Computed values

Pm-3m YZn(110) on Pmc21 AlGaN2(100) [wurtzite (11-20)]
functional: r²SCAN+rVV10
shortest interatomic distance across the interface: 2.17 Å
interface dipole Δ: -0.784 eV

film of bcc tantalum(110) on cubic zinc sulfide (110)
functional: r²SCAN+rVV10
shortest interatomic distance across the interface: 2.47 Å
interface dipole Δ: 0.879 eV

film of bcc niobium(110) on rock-salt magnesium oxide (100), coincidence cell 2
functional: r²SCAN+rVV10
shortest interatomic distance across the interface: 2.40 Å
interface dipole Δ: 2.46 eV

film of tetragonal Nb$_4$O$_5$(101) on hexagonal lead iodide (0001) [4H polytype]
functional: r²SCAN+rVV10
shortest interatomic distance across the interface: 2.87 Å
interface dipole Δ: -0.772 eV

film of δ-Ni$_2$Si(100) on rhombohedral barium hexafluorotitanate (10$\bar{1}$0)
functional: r²SCAN+rVV10
shortest interatomic distance across the interface: 1.96 Å
interface dipole Δ: -0.0182 eV

film of hexagonal tungsten carbide (10$\bar{1}$0) on titanium dioxide (100) [P4$_2$/mnm]
functional: r²SCAN+rVV10
shortest interatomic distance across the interface: 2.15 Å
interface dipole Δ: -0.557 eV

film of hexagonal tantalum diboride (10$\bar{1}$1) on cubic zinc sulfide (110)
functional: r²SCAN+rVV10
shortest interatomic distance across the interface: 1.91 Å
interface dipole Δ: -0.0631 eV

Cmc21 MoP2(010) on Fm-3m CaS(100)
functional: r²SCAN+rVV10
shortest interatomic distance across the interface: 2.20 Å
interface dipole Δ: 1.27 eV

Fm-3m Al(111) on Fddd Ag2SO4(001)
functional: r²SCAN+rVV10
shortest interatomic distance across the interface: 1.88 Å
interface dipole Δ: -0.675 eV

film of cubic titanium nitride (100) on cubic sodium fluoride (100)
functional: r²SCAN+rVV10
shortest interatomic distance across the interface: 2.43 Å
interface dipole Δ: 1.12 eV

P-6m2 NbN(10-10) on Fm-3m PbS(100)
functional: r²SCAN+rVV10
shortest interatomic distance across the interface: 3.07 Å
interface dipole Δ: 1.08 eV

film of fcc silver(110) on trigonal magnesium iodide (0001)
functional: r²SCAN+rVV10
shortest interatomic distance across the interface: 3.08 Å
interface dipole Δ: 0.951 eV

film of orthorhombic hafnium disilicide (021) on rock-salt magnesium oxide (100)
functional: r²SCAN+rVV10
shortest interatomic distance across the interface: 1.85 Å
interface dipole Δ: 1.96 eV

Im-3m Fe(111) on Fm-3m CaF2(111)
functional: r²SCAN+rVV10
shortest interatomic distance across the interface: 2.04 Å
interface dipole Δ: 0.763 eV

Pm-3m ScRh3(100) on P-43n Ag3PO4(100)
functional: r²SCAN+rVV10
shortest interatomic distance across the interface: 2.05 Å
interface dipole Δ: -0.540 eV

Pnma TiSi(110) on Fm-3m K2S(110)
functional: r²SCAN+rVV10
shortest interatomic distance across the interface: 2.39 Å
interface dipole Δ: 2.15 eV

film of hexagonal YGa$_2$(10$\bar{1}$1) on hexagonal aluminum nitride (10$\bar{1}$0)
functional: r²SCAN+rVV10
shortest interatomic distance across the interface: 2.01 Å
interface dipole Δ: 0.337 eV

film of cubic titanium carbide (100) on cubic barium stannate (100)
functional: r²SCAN+rVV10
shortest interatomic distance across the interface: 2.22 Å
interface dipole Δ: 0.649 eV

film of orthorhombic Y$_4$C$_5$(100) on cubic strontium oxide (100)
functional: r²SCAN+rVV10
shortest interatomic distance across the interface: 2.24 Å
interface dipole Δ: 2.74 eV

film of hexagonal Pt$_2$B(0001) on cubic silicon(100), coincidence cell 4
functional: r²SCAN+rVV10
shortest interatomic distance across the interface: 2.32 Å
interface dipole Δ: 0.630 eV

Pbcn Mo2C(101) on R-3m CuAlO2(01-12)
functional: r²SCAN+rVV10
shortest interatomic distance across the interface: 1.90 Å
interface dipole Δ: -0.0632 eV

film of tetragonal zirconia(101) on trigonal bismuth phosphate (10$\bar{1}$0)
functional: r²SCAN+rVV10
shortest interatomic distance across the interface: 2.04 Å

film of orthorhombic YGe(111) on δ-ZnCl$_2$(100)
functional: r²SCAN+rVV10
shortest interatomic distance across the interface: 2.35 Å
interface dipole Δ: -1.17 eV

film of hexagonal titanium(10$\bar{1}$1) on cubic zinc sulfide (110)
functional: r²SCAN+rVV10
shortest interatomic distance across the interface: 2.36 Å
interface dipole Δ: -0.578 eV